We ran r²SCAN+rVV10 on Ba2ZrTe2S2 in I4/mmm and found that its rms displacement of S along c at 298 K is 0.119 angstrom and its S RMS displacement ⊥ c at 298 K is 0.106 angstrom.

When Ag2MgSnTe4 in I-42m is calculated with r²SCAN+rVV10, the shortest Ag–Te bond length is 2.76 angstrom, the shortest Sn–Te bond length is 2.78 angstrom and the shortest Mg–Te bond length is 2.81 angstrom.

When Sc3AsTe3 in P6_3/m is calculated with r²SCAN+rVV10, the average self-force constant of Sc is 105 N/m, the average self-force constant of As is 104 N/m and the average self-force constant of Te is 93 N/m.

We ran r²SCAN and r²SCAN+rVV10 on Ge2SiS4 in P2_1/c and found that its total (electronic + ionic) dielectric constant is 11.7.